Task: estimate the PBEsol result for a (101)-oriented surface of W₅RuIr₄ [No. 123] (film 10.9 angstroms in thickness).
Answer: surface energy 3.6 J m⁻²

Q: What does PBEsol give for Bi-site Rh in La₂BiO₂ [No. 139] (on 1 of 5 sublattice sites)?
A: The average DOS within approximately ±0.4 eV of the Fermi level is 0.193 states/eV per atom.